[r2SCAN+rVV10] α-cristobalite SiO2(101) with 4.9 single silanols per nm², band of the bend of OH bonded to Hf and Si (one mode per cell) at the reacting site after the step O-Hf(NEtMe)(OH)2* + H2O → O-Hf(OH)3* + HNEtMe (earlier: Hf(NEtMe)4 binds at O-H and loses NEtMe as HNEtMe, then H2O replaces the grafted group's NEtMe with OH, releasing HNEtMe (twice)), 1.6 nm² cell (remark: not checked against measurements; the product may have lower forms): IR band intensity per simulation cell (electric field along the surface normal) = 5.3 km/mol